Computed values

Formula & Theory & γ$_{int}$ [J/m2] \\
\hline
Mo$_{3}$Si/ZnO(000$\bar{1}$) interface & r²SCAN & -0.47 \\
NiSi2 on diamond(111) & r²SCAN & 2.89 \\
ErAs on GaN(000-1) & r²SCAN & 1.62 \\
LaSn$_{3}$/AlGaN$_{2}$(10$\bar{1}$0) interface & r²SCAN & 0.67 \\
Mo3Si on InAs(110) & r²SCAN & 1.72 \\
Zr$_{5}$Si$_{3}$/Ga$_{2}$AsSb(110) interface & r²SCAN & 0.17 \\
V$_{3}$Rh/CdZnTe$_{2}$(001) interface & r²SCAN & 1.35 \\
TaPd$_{3}$/diamond(110) interface & r²SCAN & 4.38 \\
HfSi/InGaAs$_{2}$(110) interface & r²SCAN & 1.00 \\
YPt$_{3}$/AlSb(001) interface & r²SCAN & -0.48 \\
HfNi2Si2 on ZnO(10-10) & r²SCAN & 0.31 \\
VCoSi/Si(111) interface & r²SCAN & 1.40 \\